Simulation summary

## LiSn2As2 (space group R-3m), (11-20) surface, 8.0 Å film
GGA-PBEsol results
calculated band gap: 0.0 eV

## monoclinic Hf6CN5(100) surface (space group C2/m), 20.3 Å film
AM05 results
calculated band gap: 0.0 eV

## orthorhombic GaVS4 (space group Cmcm)
GGA-PBEsol results
calculated band gap: 0.4 eV

## tetragonal LaZnSbO (space group P4/nmm)
r2SCAN meta-GGA results
calculated band gap: 0.2 eV